Calculated properties

α-PbO2-type TiO2 with 1 Be for Ti and 1 W for Ti in 16 formula units (lowest arrangement found, stress-free) was studied in HSE06 on r2SCAN+rVV10 geometries (remark: the same calculation in r2SCAN+rVV10 missed its lab check; the rutile cell is partly reconstructed; the rutile cell can't hold a distortion that may lower it; the α-PbO2-type cell is partly reconstructed; these methods wrongly put other TiO2 phases below rutile; the α-PbO2-type cell's phonons weren't tested), where its energy relative to the rutile phase equals 13.9 meV per formula unit. Within DFT (LDA), an anatase TiO$_{2}$ supercell of 16 formula units with 1 Ga and 1 V substituting for Ti (relaxed to zero stress, lowest-energy configuration sampled) (remark: the same calculation in r2SCAN+rVV10 missed its lab check; these methods wrongly put other TiO2 phases below rutile) is found to have an energy relative to the rutile phase of -9.8 meV per formula unit. C-doped anatase TiO$_{2}$ (1 C replacing Ti per 16 f.u.) (fully relaxed) was studied in DFT (LDA) (remark: the same calculation in r2SCAN+rVV10 missed its lab check; these methods wrongly put other TiO2 phases below rutile), where its energy relative to the rutile phase equals -4.3 meV per formula unit. TiO$_{2}$ (structure type α-PbO$_{2}$) with S-for-O substitution at a level of 1 S per 16 f.u. (fully relaxed) was studied in r2SCAN+rVV10 (remark: this method missed its lab check; the rutile cell can't hold a distortion that may lower it; these methods wrongly put other TiO2 phases below rutile; the α-PbO2-type cell's phonons weren't tested), where its energy relative to the rutile phase equals -14.0 meV per formula unit. Within HSE06 on r2SCAN+rVV10 geometries, TiO$_{2}$ (α-PbO$_{2}$ prototype, 12 f.u.) with 4 Zn-for-Ti and 8 Ta-for-Ti substitutions (relaxed to zero stress, lowest-energy configuration sampled) (remark: the same calculation in r2SCAN+rVV10 missed its lab check; these methods wrongly put other TiO2 phases below rutile; the α-PbO2-type cell's phonons weren't tested) is found to have an energy relative to the rutile phase of 31.6 meV per formula unit. anatase-type TiO$_{2}$ containing 1 interstitial H and 1 Ti-site Bi for every 16 formula units (relaxed to zero stress, lowest-energy configuration sampled) was studied in DFT-PBEsol (remark: the same calculation in r2SCAN+rVV10 missed its lab check; the rutile cell can't hold a distortion that may lower it; these methods wrongly put other TiO2 phases below rutile), where its energy relative to the rutile phase equals -40.0 meV per formula unit.